First-principles data

At the PBE+D3(BJ) level, a neutral hafnium vacancy in trigonal HfSeTe in P3m1 (supercell size: 27 atoms, reference: pure elements) shows a formation energy E_f of 4.7 eV.
According to PET-OMat-S (machine-learned potential), a neutral aluminum vacancy in orthorhombic AgCuAl in Imm2 (supercell size: 27 atoms, reference: pure elements) (remark: doubtful) has a formation energy E_f of 1.0 eV.
At the GGA-PBE level, a neutral In-on-As antisite in In2BP2As in I-4m2 (30-atom cell, from the pure elements) (remark: doubtful: it includes the strain energy of another functional's geometry) shows a formation energy E_f of 1.7 eV.
According to GGA-PBEsol, a neutral aluminum vacancy (next to 8 Al, 2 Nb and 2 Ta) in monoclinic TaNbAl6 in C2/m (supercell size: 24 atoms, reference: pure elements) has a formation energy E_f of 2.3 eV.
According to GGA-PBE, neutral interstitial hydrogen in trigonal SrGa2H2 in P-3m1 (supercell size: 30 atoms, reference: pure elements) has a formation energy E_f of 1.2 eV.
At the PBE+D3 level, a neutral silicon vacancy (site 4 of 7) in monoclinic SnSi7C8 in Pm (supercell size: 32 atoms, reference: pure elements) (remark: doubtful: it includes the strain energy of another functional's geometry) shows a formation energy E_f of 7.0 eV.
At the GGA-PBE level, neutral carbon in an interstitial position in fcc gold (supercell size: 27 atoms, reference: pure elements) (remark: doubtful: it includes the strain energy of another functional's geometry) shows a formation energy E_f of 5.0 eV.
At the TPSS level, neutral interstitial germanium in rhombohedral Mg2TiGeO6 in R3 (supercell size: 40 atoms, reference: pure elements) (remark: doubtful: it includes the strain energy of another functional's geometry) shows a formation energy E_f of 5.9 eV.
At the PW91 level, a neutral tellurium vacancy in rhombohedral PbMgSeTe in R3m (supercell size: 28 atoms, reference: pure elements) shows a formation energy E_f of 1.7 eV.
According to r²SCAN, neutral nitrogen in an interstitial position in hcp copper (+2% biaxial (0001) strain, 36-atom supercell, elemental reference states) (remark: doubtful: it includes the strain energy of another functional's geometry) has a formation energy E_f of 1.4 eV.
According to SevenNet-l3i5 (machine-learned potential), a neutral carbon-on-silicon antisite (site 2 of 4) in rhombohedral SnSi4C5 in R3m (supercell size: 30 atoms, reference: pure elements) has a formation energy E_f of 4.7 eV.
At the r²SCAN level, a neutral sulfur vacancy (next to 1 Mg and 3 Zn) in trigonal MgCd2ZnS4 in P3m1 (supercell size: 32 atoms, reference: pure elements) shows a formation energy E_f of 4.3 eV.
According to GGA-PBEsol, a neutral barium vacancy in tetragonal Ba2LaCu2TaO8 in P4/mmm (supercell size: 28 atoms, reference: pure elements) has a formation energy E_f of 7.6 eV.
According to DFT-LDA, a neutral Si vacancy (site 1 of 2) in GeSi3O8 in Cmmm (24-atom cell, from the pure elements) (remark: doubtful: it includes the strain energy of another functional's geometry) has a formation energy E_f of 14.8 eV.
According to WC, a neutral nitrogen-on-germanium antisite in hexagonal Ge3Si3N8 in P-6 (supercell size: 28 atoms, reference: pure elements) (remark: doubtful: it includes the strain energy of another functional's geometry) has a formation energy E_f of 6.1 eV.
At the r²SCAN level, a neutral As-on-Al antisite (site 1 of 4) in Al4P3As in Cm (48-atom cell, from the pure elements) shows a formation energy E_f of 3.0 eV.
At the GGA-PBEsol level, a neutral phosphorus vacancy (next to 2 B) in monoclinic Al5B2P7 in Cm (supercell size: 28 atoms, reference: pure elements) (remark: doubtful: it relaxed to a cell whose proportions differ from the given one's by over 8%) shows a formation energy E_f of 3.9 eV.
According to rev-vdW-DF2, a neutral palladium vacancy in monoclinic PtPdSi2 in P2_1/m (supercell size: 32 atoms, reference: pure elements) has a formation energy E_f of 1.7 eV.
At the GGA-PBEsol level, a neutral Sn vacancy in SnSi3 in P-4m2 (32-atom cell, Si-rich) (remark: doubtful: it includes the strain energy of another functional's geometry) shows a formation energy E_f of 3.2 eV.
According to GGA-PBE, a neutral scandium-on-lanthanum antisite in orthorhombic LaScAl2O6 in Imm2 (supercell size: 40 atoms, reference: pure elements) has a formation energy E_f of 0.8 eV.
According to GGA-PBEsol, a neutral lithium vacancy in cubic lithium barium hydride in Pm-3m (supercell size: 40 atoms, reference: pure elements) has a formation energy E_f of 3.2 eV.
According to MACE-MPA-0 (machine-learned potential), a neutral W-on-Ta antisite in TaWS3Se in P3m1 (24-atom cell, from the pure elements) (remark: doubtful: it includes the strain energy of another functional's geometry) has a formation energy E_f of 0.5 eV.
According to GGA-PBEsol, a neutral arsenic vacancy (site 2 of 5) in triclinic In2Ga8As5Sb5 in P1 (supercell size: 40 atoms, reference: pure elements) (remark: doubtful) has a formation energy E_f of 2.5 eV.
At the PBE+D3(BJ) level, neutral interstitial tin in trigonal Sn2SiGe3 in P3m1 (supercell size: 24 atoms, reference: pure elements) (remark: doubtful: it includes the strain energy of another functional's geometry) shows a formation energy E_f of 2.5 eV.